DFT results

Calculations on the point defect Cu_i in zinc-blende CdS (in the growth that favours it most, with chemical potentials relative to the elements of 0 eV for Cu) with r²SCAN with HSE06 band edges (remark: a lower state may be missing; not checked against measurements) yield an E_f(q = +1, EF = E_VBM) of -0.52 eV and a formation energy with the Fermi level at midgap of 0.54 eV. Calculations on the point defect Na_C in 3C-SiC (in the growth that favours it most, with chemical potentials relative to the elements of -0.14 eV for Na and -0.59 eV for C) with r²SCAN with HSE06 band edges (remark: not converged with the cell's size; an unsure finite-size correction; not checked against measurements) yield an E_f(q = +4, EF = E_VBM) of 4.27 eV and an E_f(q = +3, EF = E_VBM) of 4.13 eV. With r²SCAN with HSE06 band edges, we obtain for the point defect Fe_i in ordered Hf0.5Zr0.5O2 (P-1) (an ordered alloy, in the growth that favours it most, with chemical potentials relative to the elements of 0 eV for Fe) (remark: a lower state may be missing; an unsure finite-size correction; not checked against measurements) an E_f(q = +4, EF = E_VBM) of -6.24 eV.